Calculated properties

* cubic K2YO6I in Fm-3m: r²SCAN+rVV10 electron band mass 0.55 m0